Computed values

rutile SnO2 in P42/mnm, Os on Sn's site, charge +2, atom: Sn with 6 O at 2.04 to 2.25 Å, 3.8 Å from the defect / r2SCAN ΔSCF (remark: such values missed their lab check, which had only other elements) / Sn 3d core-level shift relative to the perfect crystal: 0.76 eV / initial-state contribution to the Sn 3d core-level shift relative to the perfect crystal: 0.82 eV / final-state term of the Sn 3d CLS (referenced to the defect-free bulk): -0.06 eV
silicon-I, substitutional selenium complexed with substitutional tin (Se_Si–Sn_Si), charge 0, atom: Sn with 3 Si at 2.52 Å and 1 Se at 2.70 Å, part of the defect / HSE06 ΔSCF on r2SCAN geometries (remark: such values missed their lab check, which had only other elements; one k-point can split like atoms by about 0.3 eV) / Sn 3d XPS chemical shift vs. Sn on the Si site (q = 0): 0.43 eV